Computed values

Task: estimate the PBE result for GdCo2SnGe (space group I4mm).
Answer: E_f -0.4 eV atom⁻¹